## SnPd12Sb3 [No. 123]
r²SCAN results
states at the Fermi level per eV per atom of its element (Pd 4d): 0.47
states at the Fermi level per eV per atom of its element (Sn 5s): 0.048
states at the Fermi level per eV per atom of its element (Sn 5p): 0.37
states at the Fermi level per eV per atom of its element (Sb 5s): 0.049
states at the Fermi level per eV per atom of its element (Sb 5p): 0.92

## ordered Zr0.5Ti0.5Al2 [No. 216]
r²SCAN results
plasma frequency: 1.56 eV
rms Fermi velocity: 3.13 ×10⁵ m/s
resistivity times mean free path: 70.2 ×10⁻¹⁶ Ω m²

## CrInPbF6 [No. 163]
r2SCAN+U results
sizes of spin moments (with spin-orbit coupling, Cr): 2.42 μB
net spin moment (with spin-orbit coupling): 3.00 μB per formula unit

## RhNiO2 [No. 166]
r2SCAN+U results
shear modulus: 83.6 GPa
Young's modulus: 216 GPa
Poisson ratio: 0.29
density: 7.50 g/cm³
hydrostatic bulk modulus: 155 GPa
universal anisotropy index: 1.1